First-principles data

dissociation of adsorbed SiI₂N(CH₃)₂ into adsorbed N(CH₃)₂ and SiI₂ on Si-terminated ZrSi₂(021) (lattice parameters c < a < b) by rev-vdW-DF2 (remark: not checked against measurements) → reaction energy (each species adsorbed separately) -0.55 eV
Al(N(CH₃)₂)3* + CuCl* → Al(N(CH₃)₂)3Cl* + Cu* over the η2-CuAl(001) surface terminated by Al and Cu (cell axes b < c < a) by optB88-vdW//rev-vdW-DF2 (remark: this method puts whole depositions too far uphill) → reaction energy (each species adsorbed separately) -0.10 eV
H₂* → 2 H* on EtCp/Ir(211) at 2.2 EtCp nm⁻², 1.82 nm² of surface per periodic cell by r2SCAN+rVV10//rev-vdW-DF2 (remark: not checked against measurements) → reaction energy (each species adsorbed separately) -1.43 eV
SiH₂I₂(ads) → SiHI₂(ads) + H(ads) on Mo₃Si(110) (Si termination, Si precoverage 8.9 nm⁻²), 1.35 nm² of surface per periodic cell by r2SCAN+rVV10//rev-vdW-DF2 (remark: not checked against measurements; an adsorbed state may be short-lived) → reaction energy (each species adsorbed separately) -0.99 eV
SiO₂(101) (α-cristobalite, 4.9 single silanols/nm²), reaction O-GaMe2* + OH → O-GaMe(CH2)* + H2O (hydrogen abstraction by a radical; following O-H* + GaMe3 → O-GaMe2* + CH4; the grafted Ga is bonded to one O and one OH of the surface), calculated in a cell of 1.63 square nanometers by RPBE//r2SCAN+rVV10 (remark: not checked against measurements) → reaction energy (from the separated reactants to the separated products) -0.78 eV, reaction energy (from the separated reactants to the adsorbed products, before desorption) -0.70 eV, desorption energy of the gaseous product -0.08 eV
surface reaction AlH(CH₃)₂Cl(ads) + NiCl(ads) → AlH(CH₃)Cl(ads) + Ni(CH₃)Cl(ads) on Al-terminated NiAl(100) by rev-vdW-DF2 (remark: this method puts whole depositions too far uphill; a bond is so stretched that an adsorbate may be little more than its pieces) → reaction energy (each species adsorbed separately) -0.41 eV
the reaction Rh(CO)2* → Rh(CO)* + CO* on Al/Rh-terminated RhAl(110) precovered with 11.9 Al per nm², 1.01 nm² cell by RPBE//rev-vdW-DF2 (remark: this method puts whole depositions too far uphill; the surface itself rearranges) → reaction energy (each species adsorbed separately) 0.14 eV
reaction of Al(CH₃CH(CH₂)CH₃)2* with NiCl₂* to form Al(CH₃CH(CH₂)CH₃)2Cl* and NiCl* on Al-terminated Ni₂Al₃(10-11) by rev-vdW-DF2 (remark: this method puts whole depositions too far uphill) → reaction energy (each species adsorbed separately) -0.07 eV
surface reaction Ta(CH₃)₃(NH)Cl₂* → Ta(CH₃)₃Cl₂* + NH* on the N termination of ε-phase TaN(10-11) by rev-vdW-DF2 (remark: this method puts whole depositions too far uphill) → reaction energy (each species adsorbed separately) -1.14 eV
loss of one H atom from adsorbed SiHF₂ to the Rh(100) surface, leaving SiF₂* and H* by RPBE//rev-vdW-DF2 (remark: not checked against measurements) → reaction energy (each species adsorbed separately) -0.99 eV
reaction Hf(CH3O)(MeCp)2(NH2)* → Hf(CH3O)(MeCp)2(NH)* + H* on Hf/N-terminated HfN(100) by RPBE//rev-vdW-DF2 (remark: this method puts whole depositions too far uphill) → reaction energy (each species adsorbed separately) -0.03 eV
amorphous TiSi2O6, reaction Si-O + H2O → Si-OH + H-O of one molecule with one Si-O bond, mean over 3 typical bonds by PBE0-D3(BJ) on r2SCAN+rVV10 geometries (remark: the same calculation in r2SCAN+rVV10 missed its lab check on reaction energies; a learned potential made the glass; the search is unsure in glasses with a metal; at some sites the attacked bond doesn't fully break) → reaction energy (from the free gas and the empty glass, negative if favourable) 0.21 eV
(2×1)-reconstructed Si(100) carrying one H on every dimer atom, etch step (*Si)2SiBr2 + Br(g) → (*Si)SiBr3 + *Si• (Br• breaking the Si-Si back bond; once the site has reacted with 1 HBr), simulation cell with a 1.18 nm² cross-section parallel to the surface by r2SCAN+rVV10 (remark: not checked against measurements; the path was followed in a higher electronic state; without the halogen atom's spin-orbit coupling) → reaction energy (from the separated reactants to the product) -1.37 eV
the reaction Si2H6* → SiH3SiH2* + H* on Ni/Si-terminated NiSi(111) precovered with 0.6 iPr-dad per nm², 1.54 nm² cell, iPr-dad: 1,4-diisopropyl-1,4-diazabutadiene by RPBE//rev-vdW-DF2 (remark: not checked against measurements; an adsorbed state may be short-lived) → reaction energy (each species adsorbed separately) -1.40 eV
SiH₃CH₃(ads) → SiH₂CH₃(ads) + H(ads) on CoSi₂(111) (Si termination, Si precoverage 16.1 nm⁻²), 1.12 nm² of surface per periodic cell by optB88-vdW//rev-vdW-DF2 (remark: not checked against measurements) → reaction energy (each species adsorbed separately) -0.91 eV
Si₂N₂O (amorphous), reaction Si-N + H2S → Si-SH + H-N of one molecule with one Si-N bond, 3 typical bonds, averaged by r2SCAN+rVV10 (remark: this method missed its lab check on reaction energies; a learned potential made the glass; many such bonds gave no path; at some sites the attacked bond doesn't fully break) → reaction energy (from the free gas and the empty glass, negative if favourable) 2.69 eV